DFT results

Be on Ge's site in α-GeSe (Pnma) was studied in DD-RSH-CAM, where its sole stable charge state equals 0.00 e. Sodium at an interstitial site in orthorhombic perovskite PbZrO3 (Pbam) was studied in r2SCAN with HSE06 band edges (remark: a lower state may be missing; the carriers may be the host's own; a further charge may be stable), where its sole stable charge state equals 1 e. Gallium at the indium position in cubic ordered In0.25Al0.75As (P-43m) (ordered phase of the alloy) was studied in DD-RSH-CAM, where its sole stable charge state equals 0.00 e. Within HSE06, gallium at the bismuth position in rhombohedral Bi2Se3 (R-3m) (remark: a further charge may be stable; this method missed its lab check) is found to have a sole stable charge state of 0.00 e. Within DD-RSH-CAM, bismuth at the antimony position in cubic ordered AlSb0.75As0.25 (P-43m) (ordered phase of the alloy) is found to have a sole stable charge state of 0.00 e. Cadmium at the magnesium position in orthorhombic ordered Mg0.5Zn0.5O (Pmc2_1) (ordered phase of the alloy) was studied in HSE06, where its sole stable charge state equals 0.00 e. Te on S's site in Ge4Se3S (P-1) (an ordered alloy) was studied in r2SCAN+rVV10 with HSE06 band edges, where its sole stable charge state equals 0.00 e. Nitrogen at the arsenic position in tetragonal ordered AlSb0.5As0.5 (P-4m2) (ordered phase of the alloy) was studied in HSE06, where its sole stable charge state equals 0.00 e. Strontium at the zinc position in cubic ordered Mg0.25Zn0.75Se (P-43m) (ordered phase of the alloy) was studied in r2SCAN with HSE06 band edges, where its sole stable charge state equals 0.00 e. Within HSE06, potassium at an interstitial site in tetragonal ordered In0.5Al0.5P (P-4m2) (remark: the carriers may be the host's own; a lower state may be missing; a further charge may be stable; this method missed its lab check) is found to have a sole stable charge state of 1 e. Within HSE06, erbium at the gallium position in corundum-type Ga2O3 (remark: a further charge may be stable) is found to have a sole stable charge state of 0.00 e. Within r2SCAN+rVV10 with HSE06 band edges, bismuth at the antimony position in InSb-I (remark: this method missed its lab check) is found to have a sole stable charge state of 0.00 e. Phosphorus at the bismuth position in monoclinic BiSbTe3 (P2/m) (ordered phase of the alloy) was studied in DD-RSH-CAM (remark: this method missed its lab check), where its sole stable charge state equals 0.00 e. Within HSE06, scandium at the indium position in wurtzite InN (P6_3mc) (remark: this method missed its lab check) is found to have a sole stable charge state of 0.00 e. Within DD-RSH-CAM, interstitial Ar in Ga7AlAs8 (F-43m) (an ordered alloy) (remark: a lower state may be missing; this method missed its lab check) is found to have a sole stable charge state of 0.00 e.